Simulation summary

CCSD(T)//PBE0-D3(BJ) predicts that the gas-phase reaction Hf(NiPr2)(OMe)3 → HfH(OMe)3 + iPrN=CMe2 (remark: not checked against measurements) has a molar enthalpy of reaction, Δ_rH_m, at 298 K of 169.2 kJ/mol. r²SCAN+rVV10//PBE0-D3(BJ) predicts that the gas-phase reaction CH3CH2I → C2H4 + HI (remark: not checked against measurements) has a 298 K enthalpy of reaction of 100.4 kJ/mol. CCSD(T)//PBE0-D3(BJ) gives the gas-phase reaction Ru(CH2CHCHCH2)(CO)3 → Ru(CO)3 + CH2CHCHCH2 (remark: not checked against measurements) a 298 K enthalpy of reaction of 281.2 kJ/mol. ωB97M-V//ωB97X-D3(BJ) gives the gas-phase oxidative addition CoCp(CO) + HI → CoHCpI(CO) (remark: this method missed its lab check on transition metals' reaction enthalpies) a H(products) − H(reactants) at 298 K of -86.5 kJ/mol, a reaction Gibbs energy Δ_rG at 100 °C and 1 bar of -25.0 kJ/mol, a reaction Gibbs energy Δ_rG at 200 °C and 1 bar of -8.3 kJ/mol, a reaction Gibbs energy Δ_rG at 300 °C and 1 bar of 8.5 kJ/mol and a reaction Gibbs energy Δ_rG at 400 °C and 1 bar of 25.1 kJ/mol. PW6B95-D3(BJ)//ωB97X-D3(BJ) predicts that the homogeneous gas-phase silylation step BCl3 + Si2Cl6 → BCl2SiCl3 + SiCl4 (remark: not checked against measurements) has a H(products) − H(reactants) at 298 K of 1.2 kJ/mol. PBE0-D3(BJ)//ωB97X-D3(BJ) predicts that the gas-phase protolysis Ir(MeCp)(chd) + CH3OH → Ir(CH3O)(chd) + MeCpH (MeCpH: 1-methylcyclopentadiene, chd: 1,3-cyclohexadiene) (remark: the same calculation in ωB97M-V missed its lab check on transition metals' reaction enthalpies) has a H(products) − H(reactants) at 298 K of 172.7 kJ/mol. PBE0-D3(BJ)//ωB97X-D3(BJ) gives the gas-phase protolysis Al(C2H5)3 + HCOOH → Al(C2H5)2(HCOO) + C2H6 a H(products) − H(reactants) at 298 K of -217.0 kJ/mol. ωB97M-V//PBE0-D3(BJ) gives the gas-phase reaction SiH3(nBu) → SiH4 + C4H8 (C4H8: 1-butene) (remark: not checked against measurements) a molar enthalpy of reaction, Δ_rH_m, at 298 K of 114.7 kJ/mol, a ΔG (298 K, 1 bar) of 73 kJ/mol, a ΔG (500 K, 1 bar) of 44 kJ/mol and a ΔG (700 K, 1 bar) of 14 kJ/mol. RPBE//PBE0-D3(BJ) predicts that the gas-phase reaction cyclo[C(CH2CH3)CH2CH2CHCHCH] → cyclo[C(CH2)CH2CH2CHCHCH] + CH3 has a 298 K enthalpy of reaction of 237.4 kJ/mol. ωB97M(2)//PBE0-D3(BJ) predicts that the gas-phase reaction Al(CH3CH(CH2)CH3)2I → Al(CH3CH(CH2)CH3)I + CH3CH(CH2)CH3 (remark: not checked against measurements) has a 298 K enthalpy of reaction of 331.0 kJ/mol. ωB97M-V//ωB97X-D3(BJ) predicts that the gas-phase abstraction SiF4 + SiH3 → SiF3 + SiH3F has a H(products) − H(reactants) at 298 K of 54.4 kJ/mol, a reaction Gibbs energy Δ_rG at 100 °C and 1 bar of 46.7 kJ/mol, a reaction Gibbs energy Δ_rG at 200 °C and 1 bar of 44.9 kJ/mol, a reaction Gibbs energy Δ_rG at 300 °C and 1 bar of 43.1 kJ/mol and a reaction Gibbs energy Δ_rG at 400 °C and 1 bar of 41.3 kJ/mol. PBE0-D3(BJ) gives the gas-phase reaction Pt(CH3)3Cp → Pt(CH3)2Cp + CH3 (remark: not checked against measurements) a 298 K enthalpy of reaction of 212.0 kJ/mol and a reaction entropy at 298 K and 1 bar of 164 J/(mol K).